formula & space group & case & functional & result \\
\hline
Co1 Na1 Ni3 O8 & P$\bar{3}$m1 & temperature: 300 & Boltzmann equation in PET-MAD, on a structure that the potential relaxed and DFT didn't & mean lattice thermal conductivity at 300 K by the Boltzmann equation in a learned potential 28.53 W/(m K); lattice thermal conductivity in its best direction at 300 K by the Boltzmann equation in a learned potential 42.26 W/(m K); lattice thermal conductivity in its worst direction at 300 K by the Boltzmann equation in a learned potential 1.05 W/(m K); ratio of the best direction's lattice thermal conductivity to the worst's at 300 K by the Boltzmann equation in a learned potential 40.07; mean lattice thermal conductivity with one isotope of each element at 300 K by the Boltzmann equation in a learned potential 30.38 W/(m K); mean width of the phonons, as a share of their frequency, at 300 K by the Boltzmann equation in a learned potential 0.6 % \\
Cs2 F6 Mo1 Na1 & Fm$\bar{3}$m & gap: HSE06, wavelength: 589, thickness: 500 & r²SCAN & theoretical Kane energy of the transition across the least direct gap 0.00 eV \\
F4 Pd1 Zn1 & I4$_1$md & - & r²SCAN & density 5.36 g/cm³; energy above competing phases 20 meV/atom; cohesive energy 3.50 eV/atom \\
RbTlF2 & Fd-3m & - & r²SCAN & formation energy -2.35 eV per atom \\
Br6 Mn1 Th1 & R3 & - & r²SCAN+U+rVV10 & theoretical band gap 3.82 eV \\
Sr2Ca2Fe4O9 & I4/mmm & - & r²SCAN & theoretical least direct gap 0.65 eV \\
Ga4 Lu1 Zr5 & P4/m & - & r²SCAN & volume 20.4 Å³ per atom \\
Ga1 Ir1 Mg1 Pd1 & F$\bar{4}$3m & - & GGA-PBE & theoretical band gap 0.00 eV \\